First-principles data

1. cubic CoSi (cobalt monosilicide) (space group No. 198), free-standing wire, 0.75 nm across and running along [111],, 32 atoms per unit cell, composition Co$_{16}$Si$_{16}$: DFT-r2SCAN (remark: partly reconstructed from the ideal cut; magnetic here, unlike the bulk, perhaps spuriously) mean relative bond-length change Δd/d$_{0}$ on relaxing the ideal bulk-truncated structure 0.2 %, maximum wire width measured from nucleus to nucleus 7.3 Å